[HSE06 on r²SCAN geometries] silicon in Fd-3m, Cd dopant on the Si lattice site at the Shockley partial with 90° between its line and Burgers vector, Burgers vector 1/6⟨112⟩, line along ⟨110⟩, glide plane (111), core structure: glide set, with the single-period reconstruction, one defect per 15.4 Å of line (remark: the same calculation in r2SCAN missed its lab check): dislocation binding energy for a Fermi level 0.1 eV above the valence band maximum, positive if attractive = 1.35 eV, dislocation binding energy for a Fermi level 0.98 eV above the valence band maximum, positive if attractive = 1.00 eV
[r²SCAN] gallium arsenide in F-43m, phosphorus on the arsenic sublattice at the As-core 30° Shockley partial dislocation, Burgers vector 1/6⟨112⟩, line along ⟨110⟩, glide plane (111), core structure: glide set, with its core atoms paired along the line, one defect per 16.0 Å of line (remark: this method missed its lab check in Si): dislocation binding energy for a Fermi level 0.1 eV above the valence band maximum, positive if attractive = 0.11 eV, dislocation binding energy for a Fermi level 0.65 eV above the valence band maximum, positive if attractive = 0.11 eV